Calculated properties

formula; system; theory; remark; result
low-density non-crystalline InGaZnO₄ (mass density 5.53 g/cm³); "O atom (neighbours Ga at 1.88 Å (which has 4 O), Zn at 2.02 Å (4 O), Zn at 2.04 Å (4 O), In at 2.23 Å (3 O); 4.66 Å from the defect) at an O vacancy holding one H (charge 0; as H on metal; the missing O was bonded to 3 In and 1 Ga; nearest metals Ga at 1.9 Å, In at 2.6 Å, In at 2.6 Å, In at 3.2 Å and Ga at 3.2 Å)"; HSE06 on r2SCAN geometries; "a learned potential made the glass; this form is never the stable one in HSE06"; "net s spin on the atom (in its PAW sphere) 0.006 electrons; net p spin on the atom (in its PAW sphere) 0.068 electrons"
a-InGaZnO (In:Ga:Zn = 1:2:1); "In atom (neighbours O at 2.16, 2.16, 2.16, 2.18, 2.25 and 2.38 Å; nearest metal Zn at 3.08 Å; 6.13 Å from the defect) at an O vacancy (charge +1; the missing O was bonded to 1 In, 1 Ga and 1 Zn; nearest metals Ga at 1.9 Å, Zn at 2.0 Å, In at 2.6 Å, In at 3.1 Å and Ga at 3.4 Å)"; LAK on r2SCAN geometries; "a learned potential made the glass; this form is never the stable one in HSE06"; "net s spin on the atom (in its PAW sphere) 0.002 electrons; net p spin on the atom (in its PAW sphere) 0.002 electrons; net d spin on the atom (in its PAW sphere) 0.001 electrons"
a-InGaZnO (In:Ga:Zn = 1:3:2); "In atom (neighbours O at 2.08, 2.09, 2.16, 2.18 and 2.45 Å; nearest metal Ga at 3.08 Å; 5.64 Å from the defect) at an O vacancy (charge +1; the missing O was bonded to 1 In, 1 Ga and 1 Zn; nearest metals In at 2.3 Å, Zn at 2.3 Å, Ga at 2.6 Å, Zn at 3.2 Å and Ga at 3.6 Å)"; LAK on r2SCAN geometries; "a learned potential made the glass; it may ionize in a larger cell; this form is never the stable one in HSE06"; "net s spin on the atom (in its PAW sphere) 0.004 electrons; net p spin on the atom (in its PAW sphere) 0.000 electrons; net d spin on the atom (in its PAW sphere) 0.000 electrons"
a-Ga-Zn-O (cation ratio Ga:Zn = 5:1); "Ga atom (neighbours O at 1.81, 1.87, 1.90 and 1.92 Å; nearest metal Ga at 3.08 Å; 4.01 Å from the defect) at an O vacancy (charge +1; the missing O was bonded to 3 Ga; nearest metals Ga at 1.8 Å, Ga at 1.9 Å, Ga at 2.9 Å, Zn at 3.7 Å and Ga at 3.7 Å)"; LAK on r2SCAN geometries; "a learned potential made the glass; this form is never the stable one in HSE06"; "net s spin on the atom (in its PAW sphere) 0.013 electrons; net p spin on the atom (in its PAW sphere) 0.010 electrons; net d spin on the atom (in its PAW sphere) 0.001 electrons"
a-In-Ga-O (cation ratio In:Ga = 1:5); "In atom (neighbours O at 2.07, 2.09, 2.10, 2.17 and 2.34 Å; nearest metal Ga at 3.26 Å; 5.02 Å from the defect) at an O vacancy (charge +1; the missing O was bonded to 1 In and 2 Ga; nearest metals Ga at 1.5 Å, Ga at 2.5 Å, In at 2.6 Å, In at 3.4 Å and Ga at 3.6 Å)"; r²SCAN; "a learned potential made the glass; this form is never the stable one in HSE06"; "net s spin on the atom (in its PAW sphere) 0.004 electrons; net p spin on the atom (in its PAW sphere) 0.003 electrons; net d spin on the atom (in its PAW sphere) 0.001 electrons"
a-InGaZnO (In:Ga:Zn = 2:3:1); "Ga atom (neighbours O at 1.87, 1.88, 1.96 and 2.12 Å; nearest metal Ga at 2.86 Å; 1.92 Å from the defect) with the most spin in its sphere at an O vacancy (charge +1; the missing O was bonded to 1 In and 2 Ga; nearest metals Ga at 1.9 Å, In at 2.6 Å, Ga at 2.8 Å, In at 3.2 Å and Ga at 3.5 Å)"; HSE06 on r2SCAN geometries; "a learned potential made the glass; it may ionize in a larger cell; this form is never the stable one in HSE06"; "net s spin on the atom (in its PAW sphere) 0.104 electrons; net p spin on the atom (in its PAW sphere) 0.074 electrons; net d spin on the atom (in its PAW sphere) 0.005 electrons"
amorphous In-Zn oxide (In:Zn = 1:3); "Zn atom (neighbours O at 1.93, 1.94, 2.00 and 2.04 Å; nearest metal Zn at 2.99 Å; 4.14 Å from the defect) at an O vacancy holding two H (charge +1; as two H on metals; the missing O was bonded to 4 Zn; nearest metals Zn at 1.7 Å, Zn at 2.0 Å, Zn at 2.5 Å, Zn at 3.2 Å and Zn at 3.5 Å)"; LAK on r2SCAN geometries; "a learned potential made the glass; the structure isn't a minimum in HSE06; this form is never the stable one in HSE06"; "net s spin on the atom (in its PAW sphere) -0.003 electrons; net p spin on the atom (in its PAW sphere) 0.000 electrons; net d spin on the atom (in its PAW sphere) 0.017 electrons"
amorphous Ga-Zn oxide (Ga:Zn = 1:1); "Zn atom (neighbours O at 1.93, 1.98, 1.99 and 2.04 Å; nearest metal Zn at 3.17 Å; 2.86 Å from the defect) at interstitial H (charge 0; as H on metal; nearest metals Zn at 1.7 Å, Zn at 2.4 Å, Ga at 2.6 Å, Zn at 2.9 Å and Ga at 3.0 Å)"; LAK on r2SCAN geometries; "a learned potential made the glass; this form is never the stable one in HSE06"; "net s spin on the atom (in its PAW sphere) -0.001 electrons; net p spin on the atom (in its PAW sphere) -0.001 electrons; net d spin on the atom (in its PAW sphere) 0.001 electrons"
a-Ga-Zn-O (cation ratio Ga:Zn = 1:2); "Zn atom (neighbours O at 1.91, 1.97, 1.97 and 2.02 Å; nearest metal Zn at 2.74 Å; 4.38 Å from the defect) at an O vacancy (charge +1; the missing O was bonded to 2 Ga and 1 Zn; nearest metals Ga at 1.7 Å, Ga at 1.7 Å, Zn at 2.2 Å, Zn at 2.7 Å and Zn at 3.6 Å)"; LAK on r2SCAN geometries; "a learned potential made the glass; this form is never the stable one in HSE06"; "net s spin on the atom (in its PAW sphere) 0.001 electrons; net p spin on the atom (in its PAW sphere) 0.002 electrons; net d spin on the atom (in its PAW sphere) 0.003 electrons"
a-InGaZnO (In:Ga:Zn = 5:1:6); "O atom (neighbours Zn at 2.05 Å (which has 4 O), Zn at 2.06 Å (4 O), In at 2.22 Å (5 O), In at 2.28 Å (5 O); H at 2.14 Å; 2.14 Å from the defect) at interstitial H (charge 0; as H on metal; nearest metals Zn at 1.8 Å, Zn at 1.9 Å, In at 2.1 Å, Zn at 2.1 Å and In at 3.2 Å)"; r²SCAN; "a learned potential made the glass; the structure isn't a minimum in HSE06; this form is never the stable one in HSE06"; "net s spin on the atom (in its PAW sphere) 0.007 electrons; net p spin on the atom (in its PAW sphere) 0.154 electrons"
amorphous In-Zn oxide (In:Zn = 5:1); "In atom (neighbours O at 2.10, 2.13, 2.13, 2.18 and 2.19 Å; H at 2.12 Å; nearest metal Zn at 3.07 Å; 2.12 Å from the defect) at interstitial H (charge 0; as H on metal; nearest metals In at 2.0 Å, In at 2.1 Å, Zn at 3.1 Å, In at 3.2 Å and In at 3.5 Å)"; r²SCAN; "a learned potential made the glass; the structure isn't a minimum in HSE06; this form is never the stable one in HSE06"; "net s spin on the atom (in its PAW sphere) -0.010 electrons; net p spin on the atom (in its PAW sphere) 0.000 electrons; net d spin on the atom (in its PAW sphere) 0.017 electrons"
amorphous In-Ga-Zn oxide (In:Ga:Zn = 1:3:6); "Zn atom (neighbours O at 1.95, 2.04, 2.10 and 2.28 Å; nearest metal Zn at 2.78 Å; 1.68 Å from the defect) at an O vacancy (charge +1; the missing O was bonded to 1 Ga and 3 Zn; nearest metals Zn at 1.7 Å, Zn at 1.7 Å, Zn at 2.5 Å, Ga at 2.8 Å and Zn at 3.1 Å)"; r²SCAN; "a learned potential made the glass; this form is never the stable one in HSE06"; "net s spin on the atom (in its PAW sphere) 0.046 electrons; net p spin on the atom (in its PAW sphere) 0.040 electrons; net d spin on the atom (in its PAW sphere) 0.009 electrons"
amorphous In₂O₃; "In atom (neighbours O at 2.04, 2.05, 2.07 and 2.14 Å; nearest metal In at 3.38 Å; 2.38 Å from the defect) at an O vacancy (charge +1; the missing O was bonded to 4 In; nearest metals In at 2.0 Å, In at 2.3 Å, In at 2.4 Å, In at 2.8 Å and In at 4.0 Å)"; r²SCAN; "a learned potential made the glass; it may ionize in a larger cell; this form is never the stable one in HSE06"; "net s spin on the atom (in its PAW sphere) 0.003 electrons; net p spin on the atom (in its PAW sphere) 0.001 electrons; net d spin on the atom (in its PAW sphere) 0.003 electrons"
a-InGaZnO (In:Ga:Zn = 1:4:1); "In atom (neighbours O at 2.01, 2.08, 2.10, 2.10 and 2.24 Å; nearest metal Ga at 3.00 Å; 3.69 Å from the defect) at an O vacancy (charge +1; the missing O was bonded to 2 Ga; nearest metals Ga at 1.9 Å, Ga at 2.4 Å, Zn at 2.7 Å, Ga at 2.9 Å and Zn at 3.0 Å)"; r²SCAN; "a learned potential made the glass; this form is never the stable one in HSE06"; "net s spin on the atom (in its PAW sphere) 0.002 electrons; net p spin on the atom (in its PAW sphere) 0.000 electrons; net d spin on the atom (in its PAW sphere) 0.000 electrons"
a-InGaZnO (In:Ga:Zn = 5:1:3); "Zn atom (neighbours O at 1.94, 2.01, 2.03 and 2.14 Å; nearest metal In at 2.71 Å; 2.43 Å from the defect) at an O vacancy holding one H (charge 0; as H on metal; the missing O was bonded to 2 In, 1 Ga and 1 Zn; nearest metals Ga at 2.0 Å, In at 2.1 Å, In at 2.2 Å, Zn at 2.4 Å and In at 3.4 Å)"; LAK on r2SCAN geometries; "a learned potential made the glass; this form is never the stable one in HSE06"; "net s spin on the atom (in its PAW sphere) 0.011 electrons; net p spin on the atom (in its PAW sphere) 0.030 electrons; net d spin on the atom (in its PAW sphere) 0.022 electrons"
a-In-Ga-O (cation ratio In:Ga = 3:1); "In atom (neighbours O at 2.11, 2.14, 2.16 and 2.21 Å; nearest metal In at 2.90 Å; 2.14 Å from the defect) with the most spin in its sphere at an O vacancy holding one H (charge 0; as H on metal; the missing O was bonded to 2 In and 1 Ga; nearest metals In at 2.0 Å, In at 2.1 Å, In at 3.4 Å, In at 3.5 Å and In at 3.7 Å)"; LAK on r2SCAN geometries; "a learned potential made the glass; this form is never the stable one in HSE06"; "net s spin on the atom (in its PAW sphere) 0.089 electrons; net p spin on the atom (in its PAW sphere) 0.071 electrons; net d spin on the atom (in its PAW sphere) 0.006 electrons"
a-InGaZnO (In:Ga:Zn = 4:2:3); "In atom (neighbours O at 2.10, 2.11, 2.18, 2.21 and 2.32 Å; nearest metal In at 3.09 Å; 2.02 Å from the defect) at an O vacancy (charge +1; the missing O was bonded to 2 In and 1 Ga; nearest metals Ga at 1.7 Å, In at 2.0 Å, In at 2.1 Å, In at 3.1 Å and Ga at 3.2 Å)"; r²SCAN; "a learned potential made the glass; this form is never the stable one in HSE06"; "net s spin on the atom (in its PAW sphere) 0.021 electrons; net p spin on the atom (in its PAW sphere) 0.024 electrons; net d spin on the atom (in its PAW sphere) 0.009 electrons"
a-InGaZnO (In:Ga:Zn = 3:1:1); "O atom (neighbours Zn at 2.09 Å (which has 4 O), In at 2.14 Å (4 O), In at 2.15 Å (6 O), In at 2.33 Å (5 O); 2.88 Å from the defect) at an O vacancy (charge +1; the missing O was bonded to 4 In; nearest metals In at 2.1 Å, In at 2.2 Å, In at 2.5 Å, In at 2.6 Å and In at 3.6 Å)"; HSE06 on r2SCAN geometries; "a learned potential made the glass; the structure isn't a minimum in HSE06; this form is never the stable one in HSE06"; "net s spin on the atom (in its PAW sphere) 0.004 electrons; net p spin on the atom (in its PAW sphere) 0.059 electrons"
amorphous In-Ga oxide (In:Ga = 1:2); "In atom (neighbours O at 2.07, 2.09, 2.13, 2.13, 2.21 and 2.53 Å; nearest metal Ga at 3.01 Å; 3.4 Å from the defect) at an O vacancy (charge +1; the missing O was bonded to 3 Ga; nearest metals Ga at 1.9 Å, Ga at 2.0 Å, Ga at 2.5 Å, In at 3.2 Å and Ga at 3.3 Å)"; HSE06 on r2SCAN geometries; "a learned potential made the glass; it may ionize in a larger cell; this form is never the stable one in HSE06"; "net s spin on the atom (in its PAW sphere) 0.003 electrons; net p spin on the atom (in its PAW sphere) 0.001 electrons; net d spin on the atom (in its PAW sphere) 0.000 electrons"
amorphous Ga-Zn oxide (Ga:Zn = 2:1); "O atom (neighbours Ga at 1.80 Å (which has 3 O), Zn at 1.98 Å (5 O), Zn at 1.98 Å (5 O); 2.04 Å from the defect) at an O vacancy holding one H (charge 0; as H on metal; the missing O was bonded to 2 Ga and 1 Zn; nearest metals Ga at 1.6 Å, Ga at 1.8 Å, Zn at 2.1 Å, Ga at 3.2 Å and Ga at 3.3 Å)"; HSE06 on r2SCAN geometries; "a learned potential made the glass; this form is never the stable one in HSE06"; "net s spin on the atom (in its PAW sphere) 0.003 electrons; net p spin on the atom (in its PAW sphere) 0.066 electrons"
amorphous Ga₂O₃; "O atom (neighbours Ga at 1.80 Å (which has 4 O), Ga at 1.81 Å (5 O), Ga at 1.93 Å (5 O); H at 2.21 Å; 2.21 Å from the defect) at interstitial H (charge 0; as H on metal; nearest metals Ga at 1.8 Å, Ga at 2.2 Å, Ga at 2.6 Å, Ga at 2.8 Å and Ga at 3.4 Å)"; r²SCAN; "a learned potential made the glass; this form is never the stable one in HSE06"; "net s spin on the atom (in its PAW sphere) 0.004 electrons; net p spin on the atom (in its PAW sphere) 0.042 electrons"
amorphous In-Ga-Zn oxide (In:Ga:Zn = 1:1:4); "In atom (neighbours O at 2.07, 2.12, 2.20, 2.25, 2.39 and 2.57 Å; nearest metal Zn at 3.11 Å; 3.91 Å from the defect) at an O vacancy holding two H (charge +1; as two H on metals; the missing O was bonded to 2 In and 2 Zn; nearest metals Zn at 2.0 Å, In at 2.0 Å, Zn at 2.2 Å, In at 2.9 Å and Ga at 3.0 Å)"; r²SCAN; "a learned potential made the glass; the structure isn't a minimum in HSE06; this form is never the stable one in HSE06"; "net s spin on the atom (in its PAW sphere) -0.001 electrons; net p spin on the atom (in its PAW sphere) -0.001 electrons; net d spin on the atom (in its PAW sphere) 0.001 electrons"
a-Ga-Zn-O (cation ratio Ga:Zn = 1:5); "O atom (neighbours Ga at 1.87 Å (which has 4 O), Zn at 1.95 Å (4 O), Zn at 1.97 Å (3 O); 2.95 Å from the defect) at an O vacancy (charge +1; the missing O was bonded to 1 Ga and 2 Zn; nearest metals Zn at 1.5 Å, Zn at 1.8 Å, Ga at 2.9 Å, Zn at 3.0 Å and Zn at 3.5 Å)"; r²SCAN; "a learned potential made the glass; it may ionize in a larger cell; this form is never the stable one in HSE06"; "net s spin on the atom (in its PAW sphere) 0.017 electrons; net p spin on the atom (in its PAW sphere) 0.050 electrons"
a-InGaZnO (In:Ga:Zn = 2:1:2); "Ga atom (neighbours O at 1.82, 1.86, 1.94 and 2.20 Å; nearest metal Zn at 2.92 Å; 1.7 Å from the defect) at an O vacancy (charge +1; the missing O was bonded to 1 In and 2 Ga; nearest metals Ga at 1.7 Å, Ga at 1.9 Å, In at 2.6 Å, Ga at 3.1 Å and Zn at 3.4 Å)"; LAK on r2SCAN geometries; "a learned potential made the glass; this form is never the stable one in HSE06"; "net s spin on the atom (in its PAW sphere) 0.043 electrons; net p spin on the atom (in its PAW sphere) 0.059 electrons; net d spin on the atom (in its PAW sphere) 0.010 electrons"
a-InGaZnO (In:Ga:Zn = 3:2:1); "H atom (neighbours Zn at 1.74 Å (which has 3 O), Ga at 1.76 Å (4 O); nearest O at 2.54 and 2.63 Å) at an O vacancy holding one H (charge 0; as H on metal; the missing O was bonded to 1 In, 1 Ga and 1 Zn; nearest metals Ga at 1.9 Å, In at 2.0 Å, Zn at 2.3 Å, In at 2.8 Å and Ga at 3.0 Å)"; HSE06 on r2SCAN geometries; "a learned potential made the glass; it may ionize in a larger cell; this form is never the stable one in HSE06"; net s spin on the atom (in its PAW sphere) 0.011 electrons
amorphous In-Zn oxide (In:Zn = 1:2); "Zn atom (neighbours O at 1.89, 1.93 and 1.97 Å; nearest metal Zn at 2.77 Å; 2.26 Å from the defect) at an O vacancy (charge +1; the missing O was bonded to 2 In and 2 Zn; nearest metals In at 2.0 Å, Zn at 2.3 Å, Zn at 2.5 Å, In at 2.7 Å and Zn at 3.2 Å)"; r²SCAN; "a learned potential made the glass; it may ionize in a larger cell; this form is never the stable one in HSE06"; "net s spin on the atom (in its PAW sphere) 0.020 electrons; net p spin on the atom (in its PAW sphere) 0.030 electrons; net d spin on the atom (in its PAW sphere) 0.011 electrons"
a-In-Zn-O (cation ratio In:Zn = 1:5); "Zn atom (neighbours O at 1.92, 1.96, 2.05 and 2.11 Å; H at 2.23 Å; nearest metal Zn at 2.97 Å; 2.23 Å from the defect) at interstitial H (charge 0; as H on metal; nearest metals Zn at 1.7 Å, Zn at 2.2 Å, Zn at 2.6 Å, In at 2.6 Å and Zn at 2.6 Å)"; LAK on r2SCAN geometries; "a learned potential made the glass; this form is never the stable one in HSE06"; "net s spin on the atom (in its PAW sphere) -0.004 electrons; net p spin on the atom (in its PAW sphere) -0.004 electrons; net d spin on the atom (in its PAW sphere) 0.009 electrons"
a-InGaZnO (In:Ga:Zn = 2:1:3); "O atom (neighbours In at 2.05 Å (which has 3 O), In at 2.14 Å (5 O), In at 2.18 Å (6 O); 3.24 Å from the defect) at an O vacancy (charge +1; the missing O was bonded to 2 In and 2 Zn; nearest metals In at 1.9 Å, Zn at 2.1 Å, In at 2.4 Å, Zn at 2.5 Å and Zn at 3.5 Å)"; LAK on r2SCAN geometries; "a learned potential made the glass; this form is never the stable one in HSE06"; "net s spin on the atom (in its PAW sphere) 0.004 electrons; net p spin on the atom (in its PAW sphere) 0.058 electrons"